First-principles data

Q: What does PBEsol give for tetragonal barium calcium vanadium oxide (BaCaVO4) (space group No. 107) (biaxially strained by +3% in the (100) plane, cell otherwise fixed)?
A: The mean NN distance is 2.103 Å, the min. Ca–1NN distance is 2.455 Å and the first-shell Ca bond distance (max.) is 2.970 Å.

Q: What does GW (G₀W₀@PBE) give for tetragonal indium gallium phosphide (InGa2P3) (space group No. 119) (uniaxial [100] strain of -3.6%) (remark: doubtful: the k-points may have missed a band edge, or a crossing of bands)?
A: The calculated energy gap is 1.8 eV.